HfAuZn4 (#216) | r2SCAN meta-GGA | volume: 15.6 Å³/atom
Ag2CaSiS4 (#31) | r2SCAN meta-GGA | onset of strong absorption (10 per μm): 3.498 eV | reflectance at 589 nm: 18.37 % | refractive index at 589 nm: 2.500 | extinction coefficient at 589 nm: 0.000 | refractive index at 193 nm: 2.085 | extinction coefficient at 193 nm: 1.384
Co2Ag2CuRh (#12) | HSEsol | density of states within about 0.4 eV of the Fermi level: 0.317 states/eV per atom | spin polarisation near the Fermi level: -24.89 % | largest spin moment on one atom: 2.288 μB
HfCr2N (#71) | DFT (PBEsol) (remark: doubtful) | volume: 12.6 Å³/atom